When a Be–Fe defect pair (Be_Ga–Fe_Ga) in hexagonal GaN (charge 0, spin 3, about C1 symmetry, nucleus: Ga with 4 N at 1.94 to 1.96 Å, 3.22 Å from the atom with the most spin) is calculated with DFT-HSE06 (remark: a state with opposed spins is lower; not HSE06's ground state; the isotropic part lacks core polarization), the A_iso(⁶⁹Ga) is 5.80 MHz and the ⁶⁹Ga anisotropic hyperfine parameter b (A∥ = a + 2b) is 0.82 MHz.
When a Cl atom (bonded to Al, and to Hf of the surface; accepting an H bond from O) of intact adsorbed AlMeCl2 on hydroxylated m-HfO2(-111) with terminal and bridging OH coverages of 2.3 and 2.3 nm⁻² (coverage = 0.76/nm2) is calculated with HSE06 ΔSCF on r²SCAN+rVV10 geometries (remark: its lab check passed, but had no case like this; a bond of the surface opens), the Cl 2p3/2 BE (vs. E_vac of the adsorbate-free surface, one-point calibration to experiment) is 204.17 eV.
When an H atom (neighbours Ga at 1.58 Å (which has 3 O), Ga at 2.13 Å (3 O); nearest O at 2.58 and 2.76 Å) at an O vacancy holding one H (charge 0; as H on metal; the missing O was bonded to 1 In and 2 Ga; nearest metals Ga at 1.8 Å, Ga at 1.9 Å, In at 2.5 Å, In at 3.3 Å and Ga at 3.4 Å) in amorphous In-Ga-O with In:Ga = 1:2 is calculated with DFT-r2SCAN (remark: a learned potential made the glass; this form is never the stable one in HSE06), the spin-up minus spin-down s-electron count in the atomic PAW sphere is 0.015 electrons.
When a Ta–H defect pair (Ta_Hf–H_i) in ordered Hf0.5Zr0.5O2 (Pc) (total magnetization (μB): 1 for q = +1, 0 for q = 0, metastable minimum for q = +1) is calculated with r²SCAN + one-dimensional multiphonon theory with HSE06 coupling (remark: one charge is never the lowest (negative U); one vibration describes it poorly; from an extrapolated curve; other routes probably dominate; such values missed their lab check badly, and real capture can be far faster), the electron capture cross-section σ_n at 300 K via direct multiphonon emission, defect charge q = +1 before capture is 2.1e-15 cm².
When the Au interstitial (Au_i) in Mo2C (Pbcn) is calculated with RPBE on r²SCAN geometries (remark: not checked against measurements), the E_sol(Au) vs. bulk Au is 6.69 eV.
We ran rev-vdW-DF2 on the band of the Si-O stretch of OH bonded to Si and Ta (mixed with the Si-O stretch of OH bonded to Si; one mode per cell) at the reacting site before the step Ta-O-H* + HfCl4 → Ta-O-HfCl3* + HCl (earlier: TaCl5 binds at O-H and loses Cl as HCl, then H2O replaces the grafted group's Cl with OH, releasing HCl (four times)) on (101) surface of α-cristobalite SiO2 with 4.9 Q³ silanols/nm² (supercell cross-section 1.6 nm²) (remark: not checked against measurements) and found that its IR band intensity per simulation cell (electric field along the surface normal) is 42 km/mol.
When hydrogen transfer from CH3CHCHC* to the Sc/Si-terminated ScSi(010) surface (c < a < b axis convention) to give CH3CCHC* and H* is calculated with harmonic transition-state theory on RPBE//rev-vdW-DF2, the log10(k_f/s⁻¹) at 200 °C is 3.7, the log10(k_f/s⁻¹) at 300 °C is 5.2, the log10(k_f/s⁻¹) at 400 °C is 6.3 and the common logarithm of the rate constant of the back reaction in s⁻¹ per site, at 300 °C and unit coverages is 3.6.
When the dissociation of adsorbed Al(CH3CH(CH2)CH3)3Cl into adsorbed Al(CH3CH(CH2)CH3)3 and Cl on Al-terminated NiAl(100) is calculated with r²SCAN+rVV10//rev-vdW-DF2 (remark: the same calculation in rev-vdW-DF2 missed its lab check; no saddle was found on the path), the top of the proposed energy profile, referenced to the adsorbed reactant is 0.62 eV.
We ran HSE06 on r²SCAN geometries on the recoil ejection of SiHBr2 from the surface of clean Si(100)-p(2×2) buckled-dimer surface after addition of 6.8 HBr per nm² (SiHBr2 group with 1 Si–Si back-bond and its Si at 1.29 Å below the outermost atom, launched as a whole along the outward normal, 1.18 nm² surface cell, T = 0 K) (remark: the same calculation in r2SCAN missed its lab check on differences between elements' cohesive energies) and found that its ΔE for removal of neutral SiHBr2 to infinity (all atoms frozen) is 2.56 eV.
When the CF2 adsorption complex on OH-covered amorphous Ta2O5, with 4.7 OH groups/nm² (coverage 0.79 per nm², reacted: CHF2 (with H from the surface, on O)) is calculated with HSE06-D3//r²SCAN+rVV10 (remark: not checked against measurements; one small patch, and a learned potential made the glass; the surface is metastable, as it has a lower form; other products may be lower), the adsorption energy of the reacted state relative to the gas-phase molecule (negative if exothermic) is -3.44 eV.
When tin-doped Hf0.5Zr0.5O2, antipolar orthorhombic phase (Pbca), dopant concentration 6.25% of cation sites (lattice-matched to the polar phase's (001) plane under -2% biaxial strain, own minimum-energy orientation, cation disorder from a single Hf15Zr15Sn2O64 SQS) is calculated with r²SCAN+rVV10 (remark: not checked against measurements), the energy relative to the polar orthorhombic Pca2_1 film is -42.6 meV per formula unit.
When Si–Si scission by aqueous N(CH3)4⁺/OH⁻ in SiH(SiH3)(OH)-SiH3 (Si cluster model) (microsolvated by 3 additional H2O, c(preassociated etchant) = 1 mol/L, associative path) is calculated with ωB97M-V/SMD//B3LYP-D4 (remark: this method missed its lab check), the ΔG of the reactant complex vs. separated reactants (25 °C) is -21.3 kJ mol⁻¹, the ΔG at 25 °C from the separated reactants to the first transition state (Si–O bond formation with hydrogen transfer) is 31.6 kJ mol⁻¹, the G(first intermediate, adduct) − G(separated reactants) at 25 °C is 4.8 kJ mol⁻¹, the relative Gibbs energy of TS2 (Si-Si cleavage, 25 °C, separated reactants = 0) is 6.8 kJ mol⁻¹, the Gibbs free energy of the second intermediate (bond cleaved, new group on the central atom) relative to the separated reactants at 25 °C is -16.1 kJ mol⁻¹ and the free energy of the H-transfer transition state TS3 relative to the isolated reactants at 25 °C is -13.4 kJ mol⁻¹.
When non-polar orthorhombic (Pbcn) HfO2 with Y on 6.25% of the cation sites and Nb on 6.25% of the cation sites (clamped to the polar phase's (001) plane at 0% biaxial strain, in its own lowest orientation, one quasi-random Hf28Y2Nb2O64 cell) is calculated with DFT-PBEsol (remark: not checked against measurements), the energy relative to the polar orthorhombic Pca2_1 film is 74.9 meV per formula unit.
When a C atom (in C6H18N3Ti; bonded to 3 H and N; one of 6 alike) of the adsorbed product of the step Ti(NMe2)4 → Ti(NMe2)3* + NMe2* on clean (100) surface of copper (coverage = 0.99/nm2) is calculated with r²SCAN ΔSCF on r²SCAN+rVV10 geometries (remark: its lab check passed, but had no case like this; the product may have lower forms; the hole is probably overscreened in this small cell; a charge-transfer final state, so the main line may lie higher), the C 1s BE (vs. E_F, one-point calibration to experiment) is 286.25 eV.
We ran PBE0-D3(BJ)/SMD//B3LYP-D4 on Si-Si scission by HF2⁻(aq) (Si model cluster: SiF3-SiH2OH) (3 additional explicit water molecules, 1 M etchant, associative mechanism) (remark: this method missed its lab check) and found that its ΔG of the reactant complex vs. separated reactants (25 °C) is 11.5 kJ mol⁻¹, its activation free energy from the separated reactants to the first transition state (Si–F bond formation) at 25 °C is 12.3 kJ mol⁻¹, its G(first intermediate, adduct) − G(separated reactants) at 25 °C is -24.7 kJ mol⁻¹, its Gibbs energy change from the separated reactants to transition state 2 (formation of the Si–F bond accompanied by hydrogen transfer) at 25 °C is 4.0 kJ mol⁻¹, its ΔG of the second intermediate vs. separated reactants (adduct, 25 °C) is -2.9 kJ mol⁻¹ and its Gibbs free energy of TS3 relative to separated reactants (Si–Si cleavage, 25 °C) is 45.5 kJ mol⁻¹.
We ran harmonic transition-state theory on RPBE//rev-vdW-DF2 on the reaction Ni(Me-amd)2* → Ni(CH3NC(CH3)NCH2)(Me-amd)* + H* on Ni/Si-terminated NiSi(111) precovered with 3.9 I per nm² (1.54 nm² cell, Me-amd: N,N'-dimethylacetamidinate) (remark: the surface itself rearranges; the layer rearranges into a higher form than its reference, and a lower one may exist; an adsorbed state may be short-lived; it may split as it lands; the barrier may be far too high, as the path may not begin at the reactant's lowest pose; may be too fast, as any rise to the separated fragments isn't counted) and found that its log10(k_f/s⁻¹) at 200 °C is 0.0, its log10(k_f/s⁻¹) at 300 °C is 2.1 and its log10(k_f/s⁻¹) at 400 °C is 3.6.